Computed values

| Crystal | Case | Theory | Remark | ⁶⁹Ga isotropic hyperfine coupling [MHz] | Ga-69 dipolar hyperfine constant A_dip (A∥ = A_iso + 2A_dip) [MHz] |
|---|---|---|---|---|---|
| wurtzite gallium nitride | (Mn_{Ga} + H_{i}) complex, charge +1, spin 2, about Cs symmetry, nucleus: Ga with 4 N at 1.92 to 1.99 Å, 2.78 Å from the atom with the most spin | r2SCAN on HSE06 geometries | the isotropic part lacks core polarization; in a test radical the isotropic part was over 25% off the all-electron value | 14.3 | 1.05 |